Formula; Space group; Method; Result
Ca2Pb; Fm-3m; r²SCAN with spin-orbit coupling; "VB-edge spin splitting Δ_v from r2SCAN 0.000 meV; Rashba parameter at the VBM (r2SCAN) 0.00 eV Å; r2SCAN spin splitting at the conduction band minimum 0.000 meV; α_R (CBM, r2SCAN) 0.00 eV Å; valence-band-edge valley splitting calculated with r²SCAN 0.000 meV"
OsSbSe; P2_1/c; r²SCAN with spin-orbit coupling; "VB-edge spin splitting Δ_v from r2SCAN 0.000 meV; Rashba parameter at the VBM (r2SCAN) 0.00 eV Å; r2SCAN spin splitting at the conduction band minimum 0.000 meV; α_R (CBM, r2SCAN) 0.00 eV Å; valence-band-edge valley splitting calculated with r²SCAN 0.000 meV"
Tl3AsS3; R3m; r²SCAN with spin-orbit coupling; "VB-edge spin splitting Δ_v from r2SCAN 0.000 meV; Rashba parameter at the VBM (r2SCAN) 0.03 eV Å; r2SCAN spin splitting at the conduction band minimum 5 meV; α_R (CBM, r2SCAN) 0.21 eV Å; fraction of the CBM spin texture along a single axis (r2SCAN) 50 %"
TlGaCl4; I4_1/a; r²SCAN with spin-orbit coupling; "VB-edge spin splitting Δ_v from r2SCAN 0.000 meV; Rashba parameter at the VBM (r2SCAN) 0.00 eV Å; r2SCAN spin splitting at the conduction band minimum 0.000 meV; α_R (CBM, r2SCAN) 0.00 eV Å; valence-band-edge valley splitting calculated with r²SCAN 0.000 meV"
AlGeTe; P-3m1; r²SCAN with spin-orbit coupling; "VB-edge spin splitting Δ_v from r2SCAN 0.000 meV; Rashba parameter at the VBM (r2SCAN) 0.00 eV Å; r2SCAN spin splitting at the conduction band minimum 0.000 meV; α_R (CBM, r2SCAN) 0.00 eV Å; valence-band-edge valley splitting calculated with r²SCAN 0.000 meV"
K2PoTe2; Cmce; r²SCAN with spin-orbit coupling; "VB-edge spin splitting Δ_v from r2SCAN 0.000 meV; Rashba parameter at the VBM (r2SCAN) 0.00 eV Å; r2SCAN spin splitting at the conduction band minimum 0.000 meV; α_R (CBM, r2SCAN) 0.00 eV Å; valence-band-edge valley splitting calculated with r²SCAN 0.000 meV"
LaAsTe; Pnma; r²SCAN with spin-orbit coupling; "VB-edge spin splitting Δ_v from r2SCAN 0.000 meV; Rashba parameter at the VBM (r2SCAN) 0.00 eV Å; r2SCAN spin splitting at the conduction band minimum 0.000 meV; α_R (CBM, r2SCAN) 0.00 eV Å; valence-band-edge valley splitting calculated with r²SCAN 0.000 meV"
HgSe; R-3; r²SCAN with spin-orbit coupling; "VB-edge spin splitting Δ_v from r2SCAN 0.000 meV; Rashba parameter at the VBM (r2SCAN) 0.00 eV Å; r2SCAN spin splitting at the conduction band minimum 0.000 meV; α_R (CBM, r2SCAN) 0.00 eV Å; valence-band-edge valley splitting calculated with r²SCAN 0.000 meV"
Cs4PtAu2; I-42d; r²SCAN with spin-orbit coupling; "VB-edge spin splitting Δ_v from r2SCAN 13 meV; r2SCAN spin splitting at the conduction band minimum 29 meV; α_R (CBM, r2SCAN) 0.21 eV Å; fraction of the CBM spin texture along a single axis (r2SCAN) 71 %; r2SCAN overall share of conduction-band-edge spins along a single axis 34 %"
Sb2OS2; Pccn; r²SCAN with spin-orbit coupling; "VB-edge spin splitting Δ_v from r2SCAN 0.000 meV; Rashba parameter at the VBM (r2SCAN) 0.00 eV Å; r2SCAN spin splitting at the conduction band minimum 0.000 meV; α_R (CBM, r2SCAN) 0.00 eV Å; valence-band-edge valley splitting calculated with r²SCAN 0.000 meV"
LiTl2O2F3; P-3m1; r²SCAN with spin-orbit coupling; "VB-edge spin splitting Δ_v from r2SCAN 0.000 meV; Rashba parameter at the VBM (r2SCAN) 0.00 eV Å; r2SCAN spin splitting at the conduction band minimum 0.000 meV; α_R (CBM, r2SCAN) 0.00 eV Å; valence-band-edge valley splitting calculated with r²SCAN 0.000 meV"
Cs2NiSb2; Cmcm; r²SCAN with spin-orbit coupling; "VB-edge spin splitting Δ_v from r2SCAN 0.000 meV; Rashba parameter at the VBM (r2SCAN) 0.00 eV Å; r2SCAN spin splitting at the conduction band minimum 0.000 meV; α_R (CBM, r2SCAN) 0.00 eV Å; valence-band-edge valley splitting calculated with r²SCAN 0.000 meV"
Hg4I7Br; Pmm2; r²SCAN with spin-orbit coupling; "VB-edge spin splitting Δ_v from r2SCAN 0.000 meV; Rashba parameter at the VBM (r2SCAN) 0.10 eV Å; proportion of spin along one axis at the top of the valence band (r2SCAN meta-GGA) 82 %; r2SCAN spin splitting at the conduction band minimum 1 meV; α_R (CBM, r2SCAN) 0.18 eV Å"
CsNaRe2O8; P-3m1; r²SCAN with spin-orbit coupling; "VB-edge spin splitting Δ_v from r2SCAN 0.000 meV; Rashba parameter at the VBM (r2SCAN) 0.00 eV Å; r2SCAN spin splitting at the conduction band minimum 0.000 meV; α_R (CBM, r2SCAN) 0.00 eV Å; valence-band-edge valley splitting calculated with r²SCAN 0.000 meV"
Ca5Sb4; Cmce; r²SCAN with spin-orbit coupling; "VB-edge spin splitting Δ_v from r2SCAN 0.000 meV; Rashba parameter at the VBM (r2SCAN) 0.00 eV Å; r2SCAN spin splitting at the conduction band minimum 0.000 meV; α_R (CBM, r2SCAN) 0.00 eV Å; valence-band-edge valley splitting calculated with r²SCAN 0.000 meV"
CsHgCl3; I4/mcm; r²SCAN with spin-orbit coupling; "VB-edge spin splitting Δ_v from r2SCAN 0.000 meV; Rashba parameter at the VBM (r2SCAN) 0.00 eV Å; r2SCAN spin splitting at the conduction band minimum 0.000 meV; α_R (CBM, r2SCAN) 0.00 eV Å; valence-band-edge valley splitting calculated with r²SCAN 0.000 meV"
Pb5Ta2O8I4; P1; r²SCAN with spin-orbit coupling; "VB-edge spin splitting Δ_v from r2SCAN 45 meV; Rashba parameter at the VBM (r2SCAN) 0.48 eV Å; proportion of spin along one axis at the top of the valence band (r2SCAN meta-GGA) 81 %; overall single-axis fraction of the VBM spin texture (r2SCAN) 80 %; r2SCAN spin splitting at the conduction band minimum 333 meV"
Cs2CuAuO2; Fmmm; r²SCAN with spin-orbit coupling; "VB-edge spin splitting Δ_v from r2SCAN 0.000 meV; Rashba parameter at the VBM (r2SCAN) 0.00 eV Å; r2SCAN spin splitting at the conduction band minimum 0.000 meV; α_R (CBM, r2SCAN) 0.00 eV Å; valence-band-edge valley splitting calculated with r²SCAN 0.000 meV"
Rb3InSn4; Cmcm; r²SCAN with spin-orbit coupling; "VB-edge spin splitting Δ_v from r2SCAN 0.000 meV; Rashba parameter at the VBM (r2SCAN) 0.00 eV Å; r2SCAN spin splitting at the conduction band minimum 0.000 meV; α_R (CBM, r2SCAN) 0.00 eV Å; valence-band-edge valley splitting calculated with r²SCAN 0.000 meV"
Pb2PtI6; P2_1/c; r²SCAN with spin-orbit coupling; "VB-edge spin splitting Δ_v from r2SCAN 0.000 meV; Rashba parameter at the VBM (r2SCAN) 0.00 eV Å; r2SCAN spin splitting at the conduction band minimum 0.000 meV; α_R (CBM, r2SCAN) 0.00 eV Å; valence-band-edge valley splitting calculated with r²SCAN 0.000 meV"
BaThO3; I4/mcm; r²SCAN with spin-orbit coupling; "VB-edge spin splitting Δ_v from r2SCAN 0.000 meV; Rashba parameter at the VBM (r2SCAN) 0.00 eV Å; r2SCAN spin splitting at the conduction band minimum 0.000 meV; α_R (CBM, r2SCAN) 0.00 eV Å; valence-band-edge valley splitting calculated with r²SCAN 0.000 meV"
PdRhSe2I2; C2/m; r²SCAN with spin-orbit coupling; "VB-edge spin splitting Δ_v from r2SCAN 0.000 meV; Rashba parameter at the VBM (r2SCAN) 0.00 eV Å; r2SCAN spin splitting at the conduction band minimum 0.000 meV; α_R (CBM, r2SCAN) 0.00 eV Å; valence-band-edge valley splitting calculated with r²SCAN 0.000 meV"
SnTa2O6; C2/c; r²SCAN with spin-orbit coupling; "VB-edge spin splitting Δ_v from r2SCAN 0.000 meV; Rashba parameter at the VBM (r2SCAN) 0.00 eV Å; r2SCAN spin splitting at the conduction band minimum 0.000 meV; α_R (CBM, r2SCAN) 0.00 eV Å; valence-band-edge valley splitting calculated with r²SCAN 0.000 meV"
ZrOSe; P3m1; r²SCAN with spin-orbit coupling; "VB-edge spin splitting Δ_v from r2SCAN 0.000 meV; Rashba parameter at the VBM (r2SCAN) 0.00 eV Å; r2SCAN spin splitting at the conduction band minimum 68 meV; valence-band-edge valley splitting calculated with r²SCAN 0.000 meV"